Task: estimate the MACE-MPA-0+D3(BJ) (machine-learned potential) result for KAg3ZrS4 (P-43m).
Answer: cell volume per atom 26.5 Å^3/atom

Q: What does PET-OMat-S+D3(BJ) (machine-learned potential) give for BiSb3S2Te4 (Pm)?
A: The Hill-averaged shear modulus G_H is 17.98 GPa, the Young's modulus (Voigt–Reuss–Hill average) is 45.62 GPa and the Poisson's ratio (Hill) is 0.269.

Q: What does DFT-r2SCAN give for Fe2Co3Pt3Ni4 (P-1)?
A: The electronic density of states near the Fermi level (within about 0.4 eV) is 0.843 states/eV per atom, the spin polarization near E_F is -65.04 %, the largest local spin magnetic moment μ_spin is 3.190 μ_B and the mixing enthalpy with respect to P-1 FePt3Ni2 and P-1 FeCo3Ni2 is -2.371 meV/atom.

Task: estimate the DFT-r2SCAN result for the TiAu2Zn2(110) surface (Cmcm) (8.2 Å thick film).
Answer: vacuum work function 4.28 eV

Task: estimate the DFT-PBEsol result for Ti_Sb⁰ in Ti4SiC2Sb (P-6m2) (32-atom host supercell, chemical potentials taken from the elemental phases).
Answer: defect formation energy 0.44 eV

Task: estimate the DFT-HSE06 result for the (001) surface of HT-TiPtGe (Pnma) (3.7 Å film).
Answer: computed energy gap 0.00 eV

Q: What does DFT (LDA) give for the Cs3H2F(001) surface (Immm) (13.0 Å thick film)?
A: The IP is 3.15 eV.

Task: estimate the DFT-PBEsol result for MgSc3Ru2 (P4/mmm).
Answer: electronic density of states near the Fermi level (within about 0.4 eV) 0.574 states/eV per atom

Task: estimate the DFT-PBEsol result for Y2SbTe (R-3m).
Answer: lowest Γ-point phonon frequency excluding acoustic modes (imaginary reported as negative) 119.3 cm-1

Q: What does DFT-PBEsol give for a neutral B interstitial in VCoPt14 (P4/mmm) (32-atom cell)?
A: The electronic density of states near the Fermi level (within about 0.4 eV) is 1.127 states/eV per atom, the spin polarization near E_F is -9.18 %, the total magnetization of the cell is 6.294 μ_B and the largest local spin magnetic moment μ_spin is 2.059 μ_B.

Q: What does DFT-HSE06 give for a neutral Tl-on-Ac antisite in AcYTl2Se4 (P2/m) (32-atom cell)?
A: The computed largest E_g near the Fermi energy is 1.367 eV and the computed E_LUMO − E_HOMO is 0.263 eV.

Task: estimate the DFT-PBEsol result for the CaAg2TeSe4(110) surface (Imma) (5.7 Å thick film).
Answer: E_surf 0.25 J/m²

Q: What does SCAN+rVV10 give for a 2D sheet of Sn2GeS2Se4 (C2/m) (1-layer slab) (remark: doubtful: it includes the strain energy of another functional's geometry)?
A: The formation energy per atom is -0.25 eV/atom.

Q: What does DFT-r2SCAN give for Re_Te in α-tellurium(IV) oxide (P4_12_12) (1 of 8 replaced) (remark: doubtful: the result may have an error that comes from the set-up or the analysis)?
A: The largest local spin magnetic moment μ_spin is 1.645 μ_B.

Task: estimate the DFT-r2SCAN result for NaHClBr (Cm).
Answer: unit cell dimension a 7.569 Å, unit-cell edge length b 4.386 Å, length of lattice vector c 6.660 Å, theoretical density 2.263 g/cm^3, mean nearest-neighbour distance 1.900 Å and ∠(a, c) of the conventional cell 112.3 deg

Q: What does HISS give for the Ag2Zn8Ga(001) surface (C2/m) (19.0 Å thick film) (remark: doubtful: it includes the strain energy of another functional's geometry)?
A: The E_surf is 0.94 J/m².